First-principles data

AuAgCl₆ [R3̄, No. 148]
functional: WC
remark: without LO-TO splitting
maximum zone-center phonon frequency (no LO-TO splitting): 299 cm⁻¹

ZrSc5C3 [Cm]
functional: r2SCAN+rVV10
D(E) averaged from about 0.4 eV below to about 0.4 eV above E_F: 0.620 states/eV per atom
mixing enthalpy with respect to R3̄m Sc₂C and R3̄m Zr₂C: 0.638 meV per atom

Y₄AsTe₃ [Cmmm, No. 65]
functional: r2SCAN
average volume per atom: 28.3 Å3/atom

Ba2MgIn3 [Cm]
functional: PBEsol
wavenumber of the lowest-lying optical phonon at the Brillouin zone centre (negative if imaginary): 57.62 cm⁻¹

B4 ZnO
functional: HSE12s
computed band gap: 2.99 eV
experiment: band gap = 3.35 eV (hexagonal)

TaSe₂H [R3m, No. 160]
functional: rVV10
wavenumber of the lowest-lying optical phonon at the Brillouin zone centre (negative if imaginary): 145.6 cm⁻¹

TiNb₂Al₉ [Fmmm, No. 69], under an applied pressure of 10 GPa
functional: optPBE-vdW
D(E) averaged from about 0.4 eV below to about 0.4 eV above E_F: 0.276 states/eV per atom

AuCu3-type YTl3 [Pm-3m]
functional: r2SCAN
elastic tensor component C44: 21.53 GPa
Poisson's ratio (Hill): 0.349
longitudinal wave velocity of the polycrystalline aggregate: 2.678 km/s
polycrystalline shear wave velocity: 1.290 km/s
elastic Debye temperature θ_D: 144.9 K